Formula  System  Theory  Remark  Si-H separation at the saddle point for the dissociating bond [angstrom]  Magnitude of the TS imaginary frequency with the slab atoms held fixed [cm⁻¹]  Transition-state net Bader charge of the adsorbate [e]  Zero-point energy contribution to the forward activation barrier [eV]
the reaction Si3H8* → SiH3SiHSiH3* + H* on Si-terminated tetragonal WSi2(112) precovered with 6.4 Br per nm²  1.24 nm² cell  rev-vdW-DF2  the layer has a lower arrangement that the search missed; the surface itself rearranges; the layer rearranges into a higher form than its reference, and a lower one may exist  1.74  360  -0.11  -0.06
the reaction SiH4* → SiH3* + H* on Si-terminated C54-TiSi2(111) precovered with 15.4 F per nm²  1.36 nm² cell  rev-vdW-DF2  the layer has a lower arrangement that the search missed; the surface itself rearranges; counts from the reactant's rearranged layer; may include a further rebuilding of the surface; the barrier may be too low, as DFT didn't follow the whole path  1.93  349  -0.19  -0.02
the reaction SiH3CH3* → SiH2CH3* + H* on Si-terminated CoSi2(111) precovered with 16.1 Si per nm²  1.12 nm² cell  rev-vdW-DF2  -  1.77  590  -0.15  -0.09